Simulation summary

crystal & space group & method & remark & average Au-site bond length (2 nearest neighbors) [Å] \\
\hline
AuCs5O2Te & #123 & r2SCAN & doubtful: two programs disagree under PBEsol & 2.006 \\